Calculated properties

r2SCAN run on Tl3FeI2F4 (P4/mmm) finished: highest magnetic moment on any atom = 3.93 μ_B, Js = 0.00 T, energy by which FM order is favored over the best competing order = -131 meV per magnetic atom